## La2CoNiN (space group P4/mmm), neutral H interstitial, 30-atom cell, from the pure elements
MACE-MPA-0 (machine-learned potential) results
E_form: -0.70 eV

## ZrTa2 (space group Fd-3m), neutral H in an interstitial position, 24-site supercell, μ_Ta at the Ta-rich limit
N12 results
remark: doubtful: it includes the strain energy of another functional's geometry
E_form: -0.89 eV

## Ca5Bi3O12 (space group P-62m), neutral Bi interstitial, 40-atom cell, from the pure elements
DFT-PBEsol results
E_form: -0.29 eV

## YMnCo4 (space group F-43m), neutral Co antisite on the Y site, relative to the pure elements, supercell of 24 atoms
DFT-HSE06 results
remark: doubtful: it includes the strain energy of another functional's geometry
E_form: -0.32 eV

## Pb2SeTe (space group Pmmn), neutral F in an interstitial position, relative to the pure elements, supercell of 32 atoms
r2SCAN+rVV10+SOC results
remark: doubtful: it includes the strain energy of another functional's geometry
E_form: -2.34 eV

## Ga2Al2NP3 (space group R3m), neutral P-on-N antisite, 32-atom cell, from the pure elements
DFT-PBEsol results
E_form: -0.25 eV

## CrFeRh14 (space group P4/mmm), neutral Rh vacancy (site 2 of 5), relative to the pure elements, supercell of 32 atoms
r2SCAN+rVV10 results
remark: doubtful: it includes the strain energy of another functional's geometry
E_form: 1.82 eV

## InGaAsSb (space group Cm), neutral In antisite on the Sb site (next to 2 Ga and 2 In), relative to the pure elements, supercell of 36 atoms
MACE-MPA-0+D3(BJ) (machine-learned potential) results
E_form: 0.98 eV